First-principles data

Cs1 In1 Se3 (Cc, No. 9) by hybrid DFT (HSE06) -> average In-site bond length (4 nearest neighbors) 2.595 Å
In4 N3 P1 (Cm, No. 8) by DFT (r2SCAN) -> average In-site bond length (4 nearest neighbors) 2.271 Å
ordered InSe₀.₂₅S₀.₇₅ (Cm, No. 8) by rev-vdW-DF2 -> average In-site bond length (4 nearest neighbors) 2.635 Å
Al1 B1 In2 N4 (Pm, No. 6) by DFT (r2SCAN) -> average In-site bond length (4 nearest neighbors) 2.140 Å
In2Al3AsSb4 (Cm) by DFT (r2SCAN) -> average In-site bond length (4 nearest neighbors) 2.784 Å
ordered InP₀.₆As₀.₄ (C2, No. 5) by DFT (r2SCAN) -> average In-site bond length (4 nearest neighbors) 2.592 Å
Al2 As1 In6 P2 Sb5 (Cm, No. 8) by DFT (r2SCAN) -> average In-site bond length (4 nearest neighbors) 2.726 Å
RbInI4O12 (C2) by hybrid DFT (HSE06) -> average In-site bond length (4 nearest neighbors) 2.155 Å
In1 K1 S2 (C2, No. 5) by DFT (r2SCAN) -> average In-site bond length (4 nearest neighbors) 2.480 Å
As3 In7 P2 Sb2 (Cm, No. 8) by DFT (r2SCAN) -> average In-site bond length (4 nearest neighbors) 2.678 Å